Calculated properties

## 4H-silicon carbide, boron atom occupying a carbon lattice site next to a germanium atom occupying a silicon lattice site, 4H polytype, charge -1, on the C site with 4 Si at 1.89 Å and the Si site with 4 C at 1.89 to 1.90 Å, atom: Si with 1 B at 1.90 Å and 3 C at 1.90 to 1.91 Å, 1.9 Å from the defect
r2SCAN results
Bader charge of Si (ground state): 2.60 e
change in the Bader charge of Si (from the perfect crystal): -0.16 e